monoclinic Sc5GeTe4 [No. 12], (31-2)-oriented surface
functional: the study of adsorption in HSE06 (starting from r2SCAN's structures)
HSE06-calculated oxygen adsorption energy ΔE_O: -0.959 eV

tetragonal IrBaGe3 [No. 107], (100)-oriented surface
functional: the study of adsorption in HSE06 (starting from r2SCAN's structures)
HSE06-calculated oxygen adsorption energy ΔE_O: -0.67 eV
HSE06-calculated carbon adsorption energy ΔE_C: 3.28 eV
E_ads(C) − E_ads(O) (HSE06): 3.954 eV

Sc5Ti3N8 [R-3m], (01-12) surface
functional: the study of adsorption in HSE06 (starting from r2SCAN's structures)
remark: on one of two sides that nearly tie
HSE06-calculated oxygen adsorption energy ΔE_O: 0.185 eV

orthorhombic Zn2MgSe3 [No. 44], (010)-oriented surface
functional: the study of adsorption in HSE06 (starting from r2SCAN+rVV10's structures)
HSE06-calculated oxygen adsorption energy ΔE_O: 2.03 eV
HSE06-calculated sulfur adsorption energy ΔE_S: 0.95 eV
E_ads(O) − E_ads(S) (HSE06): 1.09 eV

hexagonal CrTiC2 [No. 194], (10-10)-oriented surface
functional: the study of adsorption in HSE06 (starting from r2SCAN's structures)
HSE06-calculated oxygen adsorption energy ΔE_O: -0.617 eV

rhombohedral Ag4Cu3 [No. 166], (0001)-oriented surface
functional: the study of adsorption in HSE06 (starting from r2SCAN's structures)
HSE06-calculated oxygen adsorption energy ΔE_O: 2.76 eV
OH adsorption energy (HSE06): 0.91 eV
difference in adsorption energy (O minus OH) at the HSE06 level: 1.86 eV

orthorhombic GaHf4C2 [No. 63], (130)-oriented surface
functional: the study of adsorption in HSE06 (starting from r2SCAN's structures)
HSE06-calculated oxygen adsorption energy ΔE_O: -2.813 eV

orthorhombic GaTi4N2 [No. 63], (130)-oriented surface
functional: the study of adsorption in HSE06 (starting from r2SCAN's structures)
HSE06-calculated oxygen adsorption energy ΔE_O: -2.501 eV

B1 hafnium nitride, (100)-oriented surface
functional: the study of adsorption in HSE06 (starting from r2SCAN's structures)
HSE06-calculated oxygen adsorption energy ΔE_O: -1.269 eV

orthorhombic WHfSi [No. 62], (112)-oriented surface
functional: the study of adsorption in HSE06 (starting from r2SCAN's structures)
HSE06-calculated oxygen adsorption energy ΔE_O: -2.39 eV

hexagonal Rh3Ni2La [No. 191], (11-21)-oriented surface
functional: the study of adsorption in HSE06 (starting from r2SCAN's structures)
HSE06-calculated oxygen adsorption energy ΔE_O: -0.60 eV
HSE06-calculated nitrogen adsorption energy ΔE_N: -0.70 eV
E_ads(N) − E_ads(O) (HSE06): -0.106 eV

orthorhombic GaNbSi [No. 63], (010)-oriented surface, slab: large
functional: the study of adsorption in HSE06 (starting from r2SCAN's structures)
HSE06-calculated oxygen adsorption energy ΔE_O: -0.111 eV

AuP [Imma], (121) surface
functional: the study of adsorption in HSE06 (starting from r2SCAN's structures)
HSE06-calculated oxygen adsorption energy ΔE_O: 0.89 eV
HSE06-calculated sulfur adsorption energy ΔE_S: 0.04 eV
E_ads(O) − E_ads(S) (HSE06): 0.85 eV

hexagonal GaNb4C2 [No. 194], (0001)-oriented surface
functional: the study of adsorption in HSE06 (starting from r2SCAN's structures)
HSE06-calculated oxygen adsorption energy ΔE_O: -2.635 eV

orthorhombic WScB3 [No. 63], (131)-oriented surface
functional: the study of adsorption in HSE06 (starting from r2SCAN's structures)
HSE06-calculated oxygen adsorption energy ΔE_O: -2.399 eV

Zr2B [R-3m], (0001) surface
functional: the study of adsorption in HSE06 (starting from r2SCAN's structures)
HSE06-calculated oxygen adsorption energy ΔE_O: -3.473 eV